First-principles data

According to PBEsol, the Sb_S defect (next to 3 Nb) in a sheet of Nb₂NiS₄Se₂ (1 in 12) has a density of states within about 0.4 eV of the Fermi level of 0.288 states/eV per atom.

At the r2SCAN+rVV10 level, Ag substituting for Al in V3Al [Pm-3n] (1 in 8) shows a density of states within about 0.4 eV of the Fermi level of 1.269 states/eV per atom, a spin polarisation near the Fermi level of -4.77 %, a net spin moment of the cell of 7.413 μB and a largest spin moment on one atom of 0.264 μB.

At the r2SCAN level, Ti4VN4 [I4/m] shows a density of states within about 0.4 eV of the Fermi level of 0.423 states/eV per atom.

According to r2SCAN, the Zr_W defect in WV₆Ge [Pm-3] (1 in 4) has a density of states within about 0.4 eV of the Fermi level of 0.908 states/eV per atom.

At the PBEsol level, the Al_Ge defect (site 1 of 3) in Sr₄SiGe₃ [Pmm2] (1 in 12) shows a density of states within about 0.4 eV of the Fermi level of 0.413 states/eV per atom.

According to r2SCAN+rVV10, Cu₄Ni₃Co₃ [P3m1] has a density of states within about 0.4 eV of the Fermi level of 0.702 states/eV per atom, a spin polarisation near the Fermi level of -54.41 % and a largest spin moment on one atom of 1.975 μB.

At the HSE06 level, a neutral Ti vacancy (site 2 of 3) in Ti5Hf2C2N5 [C2/m] (42-atom cell) shows a density of states within about 0.4 eV of the Fermi level of 0.215 states/eV per atom.

At the HSE06 level, a neutral Pt vacancy (site 3 of 7) in Pt7PdGe2Si6 [Pm] (32-atom cell) shows a density of states within about 0.4 eV of the Fermi level of 0.194 states/eV per atom.

According to r2SCAN, the Ti_Ca defect in InCu₄Ca [F-43m] (1 in 4) has a density of states within about 0.4 eV of the Fermi level of 0.376 states/eV per atom.

According to HISS, Pd substituting for Pt (4-fold site) in Ca2TiPt3Si4 [C222] (1 in 9) has a density of states within about 0.4 eV of the Fermi level of 0.346 states/eV per atom.

At the r2SCAN level, AlCuIrHf [F-43m] shows a density of states within about 0.4 eV of the Fermi level of 0.532 states/eV per atom.

According to HSE06, the Va_Ti[0] defect in CrV₄Ti [C2/m] (24-atom cell) has a density of states within about 0.4 eV of the Fermi level of 0.945 states/eV per atom.

According to r2SCAN+SOC, Sr2Ir4InSb3 [P-4m2] has a density of states within about 0.4 eV of the Fermi level of 0.521 states/eV per atom.

According to HSE06, InRh₄Ca₂Sb₃ [C222] has a density of states within about 0.4 eV of the Fermi level of 0.437 states/eV per atom.

At the r2SCAN level, the Va_In[0] defect (site 1 of 2) in In₃CuAg₁₂ [P4/mmm] (32-atom cell) shows a density of states within about 0.4 eV of the Fermi level of 0.286 states/eV per atom.

According to r2SCAN+SOC, the Sc_Zr defect in AgPdZr [P4/nmm] (1 in 8) has a density of states within about 0.4 eV of the Fermi level of 0.657 states/eV per atom.

At the PBEsol level, PrKS₂ [R-3m] shows a density of states within about 0.4 eV of the Fermi level of 1.377 states/eV per atom, a spin polarisation near the Fermi level of 99.98 % and a largest spin moment on one atom of 1.977 μB.

At the HSE06 level, Pt₄BaSi₄ [I4/m] shows a density of states within about 0.4 eV of the Fermi level of 0.193 states/eV per atom.

At the OFR2 level, Zr substituting for Hf (site 1 of 2) in Hf4C2AsTe [P-6m2] (1 in 16) shows a density of states within about 0.4 eV of the Fermi level of 0.318 states/eV per atom.

At the r2SCAN level, the Cd_Ga defect in Ga₂Mg₅Ca [Immm] (1 in 6) shows a density of states within about 0.4 eV of the Fermi level of 0.309 states/eV per atom.

According to r2SCAN, CuNi₃Co₂ [P-3m1] has a density of states within about 0.4 eV of the Fermi level of 0.950 states/eV per atom, a spin polarisation near the Fermi level of -69.18 % and a largest spin moment on one atom of 1.988 μB.

According to HISS, the N_C defect in Al₂V₃C [P4₁32] (1 in 4) has a density of states within about 0.4 eV of the Fermi level of 0.326 states/eV per atom.

According to HSE06, Hg substituting for Zn in Mg3Pt3Zn2 [P63/mcm] (1 in 8) has a density of states within about 0.4 eV of the Fermi level of 0.289 states/eV per atom.

At the vdW-DF2 level, D022 NbAl3 [I4/mmm] shows a density of states within about 0.4 eV of the Fermi level of 0.189 states/eV per atom.